Computed values

ordered In0.875Ga0.125As (No. 8), Cd_{In} (site 4 of 5), with 14.3% cadmium by DFT (r2SCAN) → lattice constant a 14.81 Å, unit-cell parameter b 8.510 Å, lattice parameter c 7.426 Å, average of the 4 shortest interatomic distances from the doping site 2.619 Å, atomic volume change ΔΩ/Ω0 -0.346 %
wolframite InNbO4, La_{Nb}, 1/4 substitution by DFT (r2SCAN) → lattice constant a 5.004 Å, unit-cell parameter b 5.856 Å, lattice parameter c 5.251 Å, average of the 6 shortest interatomic distances from the doping site 2.361 Å, atomic volume change ΔΩ/Ω0 6.007 %